{"formula": "HCOOH(ad) → HCOO(ad) + H(ad) on EtCp/Ru(0001) (EtCp precoverage 1.9 × 10¹⁴ cm⁻²)", "case": "supercell area of 1.59 nm²", "xc": "RPBE//rev-vdW-DF2", "remark": "the clean surface's cell may differ in width", "coverage-induced shift of the transition-state energy from its clean-surface value, both relative to the gas phase [eV]": 0.12}
{"formula": "reaction Ti(N(CH3)2)2Cl2* → Ti(N(CH3)2)Cl2* + N(CH3)2* on Si-terminated C54-TiSi2(111) precovered with 17.6 Si per nm²", "case": "supercell area of 1.36 nm²", "xc": "RPBE//rev-vdW-DF2", "remark": "the layer has a lower arrangement that the search missed; the saddle has no imaginary mode on a rigid slab; counts from the reactant's rearranged layer; the search may have missed a lower arrangement of the layer; DFT didn't follow the whole path; it binds differently on the clean surface", "coverage-induced shift of the transition-state energy from its clean-surface value, both relative to the gas phase [eV]": 0.42}
{"formula": "the reaction MoCl4* + Zn* → MoCl3* + ZnCl* on Mo(110) precovered with 14.3 Zn per nm²", "case": "1.12 nm² cell", "xc": "r2SCAN+rVV10//rev-vdW-DF2", "remark": "the same calculation in rev-vdW-DF2 missed its lab check on clean surfaces' barriers; the clean surface's value is doubtful", "coverage-induced shift of the transition-state energy from its clean-surface value, both relative to the gas phase [eV]": 3.81}
{"formula": "reaction Cu(dmap)2* → Cu(CH3N(CH3)CH2C(CH3)O)(dmap)* + H* on Al-terminated θ-CuAl2(001) precovered with 21.9 Cu per nm²", "case": "1.83 nm² cell, dmap: 1-dimethylamino-2-propoxide", "xc": "rev-vdW-DF2", "remark": "this method missed its lab check on clean surfaces' barriers; the layer has a lower arrangement that the search missed; the barrier may be far too high, as the path may not begin at the reactant's lowest pose; the surface itself rearranges; the layer rearranges into a lower form than its reference; the layer is metastable; it binds differently on the clean surface", "coverage-induced shift of the transition-state energy from its clean-surface value, both relative to the gas phase [eV]": 0.49}
{"formula": "reaction Ir(MeCp)(chd)* + O* → Ir(cyclo[CH2CHCHCHCHCH])(MeCp)* + OH* on Ir(111) precovered with 7.4 O per nm²", "case": "1.61 nm² cell, chd: 1,3-cyclohexadiene", "xc": "rev-vdW-DF2", "remark": "this method missed its lab check on clean surfaces' barriers; the barrier may be too high, as the path starts above the reactants' lowest state; the clean surface's cell may differ in width", "coverage-induced shift of the transition-state energy from its clean-surface value, both relative to the gas phase [eV]": 0.34}
{"formula": "HCOOH* → COOH* + H* on Rh(111) precovered with 6.0 CO/nm²", "case": "supercell area of 1.01 nm²", "xc": "RPBE//rev-vdW-DF2", "remark": "the clean surface's value is doubtful", "coverage-induced shift of the transition-state energy from its clean-surface value, both relative to the gas phase [eV]": 0.02}
{"formula": "decomposition of SiH3N(CH3)2* to SiH2N(CH3)2* + H* over silicon-terminated tetragonal MoSi2(112) with preadsorbed oxygen (12.1 atoms/nm²)", "case": "supercell area of 1.24 nm²", "xc": "optB88-vdW//rev-vdW-DF2", "remark": "the same calculation in rev-vdW-DF2 missed its lab check on clean surfaces' barriers; the layer has a lower arrangement that the search missed; the surface itself rearranges; may include a further rebuilding of the surface; it binds differently on the clean surface", "coverage-induced shift of the transition-state energy from its clean-surface value, both relative to the gas phase [eV]": 0.64}
{"formula": "reaction Ni(iPr-amd)2* → Ni(CH3CH(CH3)NC(CH3)NC(CH3)CH3)(iPr-amd)* + H* on Al/Ni-terminated NiAl(110) precovered with 0.6 iPr-amd per nm²", "case": "1.64 nm² cell, iPr-amd: N,N'-diisopropylacetamidinate", "xc": "optB88-vdW//rev-vdW-DF2", "remark": "the same calculation in rev-vdW-DF2 missed its lab check on clean surfaces' barriers; the clean surface was searched harder than the layer; it binds differently on the clean surface", "coverage-induced shift of the transition-state energy from its clean-surface value, both relative to the gas phase [eV]": 0.82}
{"formula": "reaction cyclo[CCCHCHCH]* → CHCHCHCC* on Al-terminated RuAl(100) precovered with 5.6 Cl per nm²", "case": "supercell area of 1.07 nm²", "xc": "RPBE//rev-vdW-DF2", "remark": "the search may have missed a lower arrangement of the layer", "coverage-induced shift of the transition-state energy from its clean-surface value, both relative to the gas phase [eV]": 0.78}